Within DFT-HSE06, rock-salt HfC (Fm-3m) (+3% biaxial strain in the (111) plane) is found to have a lowest optical phonon at the zone centre (negative if imaginary) of 348.7 cm⁻¹.

Zn₂GeSiAs₄ (I4̄2m, #121) was studied in DFT-r2SCAN, where its lowest optical phonon at the zone centre (negative if imaginary) equals 79.02 cm⁻¹, its mean lattice thermal conductivity at 300 K equals 22.35 W/(m K), its lattice thermal conductivity across the c axis at 300 K equals 24.08 W/(m K), its lattice thermal conductivity along the c axis at 300 K equals 18.88 W/(m K) and its mean lattice thermal conductivity at 300 K with a single isotope of each element equals 23.32 W/(m K).

CaPtPb₂O₆ (Cmmm, #65) (+4.5% axial strain along [100] at fixed cross-section) was studied in DFT-HSE06, where its lowest optical phonon at the zone centre (negative if imaginary) equals 43.88 cm⁻¹.

Within DFT-r2SCAN, NaRa₂O₆Br (Fm3̄m, #225) is found to have a lowest optical phonon at the zone centre (negative if imaginary) of 93.87 cm⁻¹, a mean electronic relative permittivity of 3.667, a long-wavelength refractive index (mean over directions) of 1.915 and a birefringence (extraordinary less ordinary index) of 0.000.

Ta₂CrIr (P4/mmm, #123) was studied in SevenNet-0 (machine-learned potential), where its lowest optical phonon at the zone centre (negative if imaginary) equals 44.57 cm⁻¹.

alpha-BiB₃O₆ (C2, #5) was studied in PET-OMAD-S (machine-learned potential), where its lowest optical phonon at the zone centre (negative if imaginary) equals 127.2 cm⁻¹.

SbGaSSe2 (R3m) was studied in PET-OMat-S+D3(BJ) (machine-learned potential), where its lowest optical phonon at the zone centre (negative if imaginary) equals 27.70 cm⁻¹.

CuZn₂GaTe₄ (I4̄2m, #121) was studied in MACE-MPA-0 (machine-learned potential), where its lowest optical phonon at the zone centre (negative if imaginary) equals 55.30 cm⁻¹.